| crystal | space group | system | functional | remark | result | lab value |
|---|---|---|---|---|---|---|
| tetragonal In4YN5 | I4/m | (001) in-plane biaxial strain of -1.5% | r2SCAN | - | calculated bandgap 1.10 eV | - |
| trigonal AlIn2As2Sb | P3m1 | - | PBEsol | - | volume 28.4 Å³ per atom | - |
| MgCdSTe | R3m | +1% biaxial strain in the (11-20) plane, other dimensions held | PBE | - | lowest optical-branch frequency at the BZ center (negative for an imaginary mode) 54.76 cm^-1 | - |
| tetragonal Ti2SrBaO6 | P4/mmm | (001) in-plane biaxial strain of -1.5% | rigid-ion Morse (force field) | - | strain energy per atom 4.245 meV/atom; average in-plane normal stress (+ tensile, − compressive) -3.721 GPa | - |
| LiAg2Ga | Fm-3m | - | PET-MAD-S 1.6 (machine-learned potential) | - | lowest optical-branch frequency at the BZ center (negative for an imaginary mode) 99.42 cm^-1 | - |
| monoclinic ZnBe3O3Se | Pm | under uniaxial strain of +1.5% in the [100] direction, other dimensions fixed | HSE06@PBE | - | calculated bandgap 1.15 eV | - |
| hexagonal Pd10YNa | P6/mmm | - | PBEsol | - | DOS near E_F (about ±0.4 eV) 0.823 states/eV per atom | - |
| tetragonal NiLa2SiSe6 | P4/mmm | pressure: 5 GPa | PET-MAD-S 1.6 (machine-learned potential) | - | volume 21.0 Å³ per atom | - |
| TiZrHfSe6 | - | nanosheet | PBEsol | - | VBM depth below vacuum 5.30 eV | - |
| hexagonal NbPI | P-6m2 | (0001) in-plane biaxial strain of +1% | LDA | - | DOS near E_F (about ±0.2 eV) 1.059 states/eV per atom | - |
| CuPt-ordered Ga2PAs | - | - | PBEsol | without LO-TO splitting | highest Γ-point phonon frequency 351 cm^-1 | - |
| tetragonal ScGeGaTe4 | I-4m2 | - | BLYP | doubtful: it includes the strain energy of another functional's geometry | E_form -0.32 eV/atom | - |
| trigonal Hf2SSe3 | P3m1 | +1.2% strain applied along the [11-20] axis | PBE+D3(BJ) | - | cell parameter a 3.691 Å; length of lattice vector c 11.98 Å; ρ 7.304 g/cc; mean NN distance 2.620 Å; shortest Se–X distance (X in the first shell) 2.658 Å; maximum first-shell bond length around selenium 2.683 Å | - |
| monoclinic HfGe3O8 | Pm | - | SevenNet-l3i5 (machine-learned potential) | - | volume 15.0 Å³ per atom | - |
| rhombohedral NiCo3Si8 | R-3m | (0001) in-plane biaxial strain of -1% | r2SCAN | - | calculated bandgap 0.00 eV | - |
| high cristobalite (SiO2) | - | -2.4% strain applied along the [001] axis | PET-OMAD-S (machine-learned potential) | - | strain energy per atom 2.338 meV/atom; stress along the uniaxial loading direction (positive for tension) -1.757 GPa | - |
| orthorhombic Ni5Pt3CoFe3 | Pmm2 | (001) in-plane biaxial strain of -0.75% | PBE | - | total magnetic moment per atom 1.25 μ_B/atom | - |
| HfZr2CN2 | C2 | - | LAK | - | DOS near E_F (about ±0.4 eV) 0.255 states/eV per atom | - |
| AuGaSe2 | P3m1 | on the lattice of AuScSe2 | revPBE | doubtful | Fermi-surface average of v_F 3.640 10⁵ m/s | - |
| CoHf3O4F6 | Fm-3m | - | PBE+U | - | volume 11.0 Å³ per atom | - |
| Zn2SSe | P3m1 | - | LDA | - | volume 20.6 Å³ per atom | - |
| α-Ta5Si3 | I4/mcm | - | SCAN | - | DOS near E_F (about ±0.4 eV) 0.348 states/eV per atom | - |
| La2TiScO6 | P4/mmm | on the lattice of La2TiFeO6 | revPBE | - | DOS near E_F (about ±0.2 eV) 0.352 states/eV per atom | - |
| brookite (TiO2) | - | (001) in-plane biaxial strain of +1% | LAK | - | conduction-band effective mass 1.73 m_e | unstrained TiO2 (anatase, I41/amd): electron mass 1 m_e (approximate) |